Computed values

Calculations on a neutral Hg interstitial in HgZnSe2 in P3m1 (48-atom cell, from the pure elements) with rev-vdW-DF2 (remark: doubtful: it includes the strain energy of another functional's geometry) yield a formation energy of 1.13 eV.
With r²SCAN+D3(BJ), we obtain for the (100) surface plane of tetragonal AlZn$_7$ in No. 139 (film thickness 3.9 Å) a density of states within about 0.2 eV of the Fermi level of 0.477 states/eV per atom.
With HSE12, we obtain for the (010) surface plane of orthorhombic ordered Mg$_{0.5}$Cd$_{0.5}$S in No. 33 (film thickness 4.1 Å) an ionization energy of 7.26 eV.
Calculations on a neutral Ge vacancy in Ba2GeTe5 in Cm (32-atom cell) with r2SCAN yield a density of states within about 0.4 eV of the Fermi level of 0.183 states/eV per atom.
Calculations on neutral antisite Cu on the Fe sublattice (Cu$_{\mathrm{Fe}}$) in orthorhombic FeCu$_2$SiSe$_4$ in No. 42 (supercell of 32 atoms) with PBE0 (remark: doubtful: the moment doesn't fit the electron count, so bands are partly filled on this k-mesh) yield a calculated widest gap near the Fermi level of 1.792 eV, a calculated gap between filled and empty levels of 0.000 eV, a net spin moment of the cell of 3.75 μB and a largest spin moment on one atom of 3.453 μB.
With HSEsol+SOC, we obtain for the (001) surface plane of tetragonal NiGe in No. 129 (film thickness 14.4 Å) (remark: doubtful) a density of states within about 0.2 eV of the Fermi level of 0.412 states/eV per atom.
With PBEsol, we obtain for a neutral vacant Si site (Va$_{\mathrm{Si}}$) in tetragonal Sc$_4$SiSe$_3$ in No. 139 (supercell of 32 atoms) a density of states within about 0.4 eV of the Fermi level of 0.485 states/eV per atom.
With HSE06, we obtain for the (010) surface plane of orthorhombic Cr$_2$O$_3$ in No. 71 (film thickness 5.8 Å) (remark: not the ground state) an ionization energy of 5.58 eV.
Calculations on cubic Li$_3$Mg in No. 221 with PBEsol+D3(BJ) yield a density of states within about 0.4 eV of the Fermi level of 0.431 states/eV per atom.
With MACE-MPA-0+D3(BJ) (machine-learned potential), we obtain for Cd substituting for Ga in AgGaSe2 in P-4m2 (1 in 8) a substitution energy of 0.45 eV.
Calculations on a 2D sheet of monoclinic SnTiSSe$_3$ in No. 6 (number of layers: 1) with LDA yield a density of states within about 0.2 eV of the Fermi level of 0.223 states/eV per atom.
Calculations on the (001) surface plane of tetragonal TcCsO$_4$ (film thickness 13.9 Å) with LDA (remark: doubtful: it includes the strain energy of another functional's geometry) yield a surface energy of 0.19 J/m2.
Calculations on CrPt5 in Cm with PBEsol+DMFT yield a largest lasting moment of a d shell in the paramagnet of 3.032 μB and a largest instantaneous moment of a d shell of 3.392 μB.
With PET-OMat-S (machine-learned potential), we obtain for tetragonal AlY$_8$ in No. 139 a formation energy of -0.03 eV/atom.
Calculations on NbPo2H in R3m with PBEsol yield a hole mass (harmonic mean over directions) of 0.331 m_e.
With r²SCAN+SOC, we obtain for hexagonal VNb$_3$Ta$_2$N$_6$ in No. 187 a density of states within about 0.4 eV of the Fermi level of 0.248 states/eV per atom.
With vdW-DF3-opt1, we obtain for a Sn-for-In substitution (Sn$_{\mathrm{In}}$) (site 2 of 2) in orthorhombic In$_2$CdSe$_4$ in No. 42 (on 1 of 8 sublattice sites) (remark: doubtful: it includes the strain energy of another functional's geometry) a substitution energy of 0.97 eV.
With HSE06, we obtain for the (110) surface of BaSrAgBi in F-43m (5.7 Å film) an ionization energy of 2.86 eV.
As measured, CdO (Fm-3m) has a mean surface energy of 0.5 J/m² (rough surface enthalpy from heat of dissolution of powder, heat of solution calorimetry). With LDA, we obtain for the (110) surface of CdO in Pm-3n (8.8 Å film) (remark: doubtful: it includes the strain energy of another functional's geometry) a surface energy of 0.58 J/m2.
Calculations on a Se-for-N substitution (Se$_{\mathrm{N}}$) in tetragonal AgH$_4$WNS$_4$ in No. 82 (on 1 of 4 sublattice sites) with rev-vdW-DF2 yield a substitution energy of 3.50 eV.
With HSE06, we obtain for a neutral vacant Ni site (Va$_{\mathrm{Ni}}$) in cubic ZnNi$_4$U in No. 216 (24-atom cell, μ$_i$ = μ$_i$(pure element)) (remark: doubtful: it includes the strain energy of another functional's geometry) a formation energy of 1.39 eV.
Calculations on rhombohedral SrS$_2$O$_6$ in No. 146 with HSE06+D3 yield a volume of 19.0 Å³/atom.
With PBEsol, we obtain for Hf substituting for Sc in Sc2MnPd9 in P4/mmm (1 in 4) a substitution energy of -0.26 eV.
With WC, we obtain for neutral antisite Ca on the Sn sublattice (Ca$_{\mathrm{Sn}}$) (5-fold site) in tetragonal Sn$_3$AuPt$_4$Ca$_2$ in No. 115 (30-atom cell, μ$_i$ = μ$_i$(pure element)) (remark: doubtful: it includes the strain energy of another functional's geometry) a formation energy of 0.52 eV.
Calculations on a Sn-for-Sb substitution (Sn$_{\mathrm{Sb}}$) (next to 1 Ga and 3 In) in trigonal Ga$_6$In$_2$As$_5$Sb$_3$ in No. 156 (on 1 of 9 sublattice sites) with r²SCAN+D3(BJ)-ATM yield a substitution energy of 0.51 eV.
Calculations on the (10$\bar{1}$1) surface plane of rhombohedral Sn$_4$Pt$_2$Rh in No. 166 (film thickness 10.9 Å) with mBEEF yield a work function of 4.47 eV.
Calculations on Br substituting for Cl (next to 1 Mn) in Rb2MnCl4 in I4/mmm (1 in 16) with PBEsol yield a net spin moment of the cell of 0.000 μB and a largest spin moment on one atom of 4.329 μB.
Calculations on the (110) surface plane of cubic SnZnRhIr in No. 216 (film thickness 6.6 Å) with r²SCAN+SOC yield a work function of 4.81 eV.
With r2SCAN, we obtain for the (10$\bar{1}$1) surface plane of rhombohedral ZnAu$_4$ in No. 166 (film thickness 10.0 Å) a density of states within about 0.2 eV of the Fermi level of 0.293 states/eV per atom.
With LDA, we obtain for a neutral N interstitial (N$_{\mathrm{i}}$) in tetragonal PtCaN in No. 131 (supercell of 24 atoms) a density of states within about 0.4 eV of the Fermi level of 0.337 states/eV per atom.
Calculations on a Zn-for-Pt substitution (Zn$_{\mathrm{Pt}}$) in monoclinic Pt$_4$W in No. 12 (on 1 of 24 sublattice sites) with r2SCAN yield a density of states within about 0.4 eV of the Fermi level of 0.665 states/eV per atom.
Calculations on orthorhombic ordered Sc$_{0.4}$Al$_{0.6}$N in No. 44 with M08-HX yield a calculated widest gap near the Fermi level of 6.236 eV and a calculated gap between filled and empty levels of 6.236 eV.